According to r²SCAN, V6CrSi (space group Pm-3, no. 200) has a mean net atomic charge of V from Bader analysis of 0.38 e, a mean net atomic charge of Cr from Bader analysis of -0.80 e and a mean net atomic charge of Si from Bader analysis of -1.47 e.